DFT results

Within r2SCAN, tetragonal CoAgSn4 [P4/mmm, #123] is found to have a volume of 22.4 Å³ per atom.
Within HSE06, tetragonal AlNiP [P4/nmm, #129] is found to have a bulk modulus B0 of 147 GPa.
Within SCAN, Ti2CSi MAX phase (+0.5% biaxial strain in the (0001) plane) is found to have an energy difference ΔE with respect to the unstrained lattice of 0.698 meV per atom and an average in-plane normal stress (+ tensile, − compressive) of 1.576 GPa.
Within MACE-MPA-0 (machine-learned potential), orthorhombic Co2MnNiB2 [Fmm2, #42] is found to have a shear modulus (VRH average) of 111.6 GPa, an aggregate Young's modulus Y (VRH) of 281.3 GPa, a Poisson's ratio νH in the Hill approximation of 0.260, an isotropic aggregate VP of 6.600 km s⁻¹, a transverse sound velocity vt of the polycrystalline aggregate of 3.759 km s⁻¹ and a Debye temperature (elastic) of 601.0 K.
trigonal Ta5W [P-3m1, #164] (at 8 GPa) was studied in SevenNet-l3i5 (machine-learned potential), where its volume equals 17.4 Å³ per atom.
BaCaZn2Si2 [P-3m1] was studied in PBEsol, where its volume equals 22.9 Å³ per atom.
Within HSE06, tetragonal Cs2CaI4 [I4/mmm, #139] is found to have a calculated lowest direct band-gap energy E_dir of 4.942 eV.
Within PBEsol, hexagonal HoCo3B2 [P6/mmm, #191] (+3% uniaxial strain along [11-20], other dimensions held) is found to have a maximum local spin moment of 3.756 Bohr magnetons and a longitudinal stress in uniaxial tension (+) or compression (−) of 10.62 GPa. Experiment gives unstrained HoCo3B2 (phase not stated) an ordered moment of 5.08 μB (for Ho, 4.5 K, neutron diffraction).
Within PBEsol+DMFT, tetragonal Mo2H [I41/amd, #141] is found to have a maximum long-time d-shell magnetic moment in the paramagnetic phase of 0.071 Bohr magnetons, a largest instantaneous d-electron local moment of 1.752 Bohr magnetons and an effective mass enhancement of 1.126.
Within PBEsol, hexagonal Ti3Co2Ir3 [P-62m, #189] (-2.4% uniaxial strain along [0001]) is found to have a volume of 13.3 Å³ per atom.
tetragonal SrScNiAs2 [I-4m2, #119] was studied in PET-OMat-S (machine-learned potential), where its elastic stiffness coefficient c44 equals 22.57 GPa, its Poisson's ratio νH in the Hill approximation equals 0.320, its isotropic aggregate VP equals 3.981 km s⁻¹, its transverse sound velocity vt of the polycrystalline aggregate equals 2.050 km s⁻¹ and its Debye temperature (elastic) equals 245.2 K.
Ti2AlAg [P4/mmm] was studied in r2SCAN (remark: doubtful: a missing or small moment may come from starting with too little spin, or none), where its density of states within about 0.2 eV of the Fermi energy equals 1.184 states/eV per atom and its mean carrier speed at the Fermi energy equals 2.972 10⁵ m/s.